Ba4Cd2BiAs3 (Cm) by r2SCAN+SOC => energy of mixing from Ba2CdBi2 and Ba2CdAs2 in the Cmc21 structure 8.533 meV/atom